crystal	method	log10(kf/s⁻¹) at 200 °C	log10(kf/s⁻¹) at 300 °C	log10(kf/s⁻¹) at 400 °C	log10 of the backward rate constant in site⁻¹ s⁻¹ at 300 °C and unit coverages
the reaction CCHCHCCCH2CH2CO* → CH2CH2CCCHCHC* + CO* on Ir(211)	harmonic transition-state theory on RPBE//rev-vdW-DF2	7.9	8.9	9.7	4.9